| Formula | Symmetry | System | Functional | Remark | Result |
|---|---|---|---|---|---|
| tetragonal SrAgPdGe₂ (strontium silver palladium germanide) | I-4m2 | - | BLYP | - | density of electronic states g(E) within roughly 0.2 eV on either side of the Fermi level 0.502 states/eV per atom |
| WC-type NbN | - | ε_[11-20] = -2%, uniaxial | AM05 | without LO-TO splitting | highest optical phonon frequency at Γ 555 cm^-1 |
| Ta3Ge2Sn | P3m1 | - | PET-OMat-S (machine-learned potential) | doubtful: the cell is unstable against strain in DFT | elastic tensor component C11 105.4 GPa; elastic tensor component C12 133.2 GPa; elastic tensor component C13 47.30 GPa; elastic tensor component C33 99.05 GPa; elastic tensor component C44 11.39 GPa |
| monoclinic LaLuNb₂O₈ (lanthanum lutetium niobium oxide) | Cm | +2% biaxial strain in (001), no Poisson relaxation | r2SCAN | - | energy difference ΔE with respect to the unstrained lattice 9.736 meV atom⁻¹; mean in-plane stress (negative in compression) 5.548 GPa |
| monoclinic CaClI | C2/m | ε_[001] = +1.5%, uniaxial | HSE06+D3 | - | calculated bandgap energy 5.36 eV |
| CsNa2CuO2 | I4/mmm | - | PBEsol | - | volume 17.5 Å³ per atom |
| tetragonal intermetallic Nb₂TiAu₂ | I4/mmm | lattice parameters set to Nb₂VAu₂ values | PBEsol | - | density of electronic states g(E) within roughly 0.2 eV on either side of the Fermi level 0.881 states/eV per atom; intraband plasma frequency ωp (isotropic average) 4.446 eV; basal-plane Drude plasma energy ħω_p 4.925 eV; intraband plasma frequency ωp (E ∥ c) 3.286 eV; direction-averaged resistivity scaling figure of merit (ρ0λ) 10.20 10⁻¹⁶ Ω m²; in-plane ρλ product 8.413 10⁻¹⁶ Ω m² |
| tetragonal MgLuNS | P4/mmm | - | PBEsol | - | enthalpy of formation -1.44 eV/atom |